First-principles data

(110) KAg3Te2 surface [C2/m, No. 12], film thickness 13.0 Å
functional: HSE06
ionization potential: 4.61 eV